First-principles data

Compound; Symmetry; lab value; Method; Result
tetragonal Pb4HfZrTi2O12; #107; -; DFT-PBE; directionally averaged hole effective mass (harmonic mean) 0.519 m₀
A15 Zr3Au; -; a = 5.482 Å (A15); DFT-PBEsol; unit-cell parameter a 5.448 Å